Simulation summary

| crystal | theory | remark | log base 10 of the solute diffusivity in square centimeters per second |
|---|---|---|---|
| Tl in Cu at 480 °C and +1.5 GPa | PBEsol barriers and modes in the five-frequency model | positive pressure is hydrostatic tension | -13.41 |